Calculated properties

Within PBEsol, Pb3MgS2Se2(11-20) (space group R3m) (4.1 Å film) is found to have a VBM depth below vacuum of 5.14 eV.
Within r2SCAN+D3(BJ), ordered Rb0.5Li0.5Br(100) (space group Immm) (6.4 Å film) is found to have a VBM depth below vacuum of 6.02 eV.